Computed values

formula & space group & system & method & lowest zone-center optical phonon frequency (negative if imaginary) [cm⁻¹] \\
\hline
Cd2HgZnS4 & Cm & - & Stillinger-Weber (force field) & 69.62 \\
LiNbIrIn & F-43m & - & BEEF-vdW & 161.8 \\
L12 Pt3Ag & - & +2% uniaxial strain along [110] & r²SCAN & 111.5 \\
Sc2AsN & P4/mmm & - & HSE06 & -236.9 \\